First-principles data

low-density non-crystalline InGaZnO₄ (mass density 5.24 g/cm³), O atom (bonded to 1 In, 1 Ga and 1 Zn at 1.84 to 2.05 Å), pristine structure from quench run 3 by HSE06 on r2SCAN geometries (remark: such values missed their lab check; a learned potential made the glass; the sign means little, as η is near 1) → nuclear quadrupole coupling constant C_Q of ¹⁷O -4.94 MHz